Simulation summary

Compound, Case, Functional, Remark, In 3d core-level shift (CLS) from the mean In binding energy in the pristine film [eV]
"indium gallium oxide (amorphous, 3 In per 1 Ga)", "In atom (neighbours O at 2.08, 2.13, 2.14 and 2.16 Å; H at 1.85 Å; nearest metal In at 3.26 Å; 1.85 Å from the defect) at an O vacancy holding one H (charge +1; as H on metal; the missing O was bonded to 4 In; nearest metals In at 1.9 Å, In at 2.3 Å, In at 2.6 Å, In at 2.8 Å and In at 3.3 Å)", r2SCAN ΔSCF, "not checked against measurements; a learned potential made the glass; without the cell's charged background, about 0.2 eV higher per unit of positive charge", 0.35
a-In–Ga–Zn–O with cation ratio In:Ga:Zn = 10:1:1, "In atom (with a share of the trapped electrons; neighbours O at 2.04, 2.17, 2.27, 2.39 and 2.56 Å; nearest metal Ga at 2.90 Å; 1.94 Å from the defect) at an O vacancy (charge 0; the missing O was bonded to 3 In and 1 Ga; nearest metals Ga at 1.7 Å, In at 1.9 Å, In at 2.4 Å, In at 2.9 Å and In at 3.5 Å)", HSE06 ΔSCF on r2SCAN geometries, not checked against measurements; a learned potential made the glass, -0.29